| compound | case | method | ionization energy [eV] |
|---|---|---|---|
| monoclinic wolframite ScNbO4(001) slab | top layer O, then O and ScNb, from the bulk band edges | DFT-r2SCAN | 7.43 |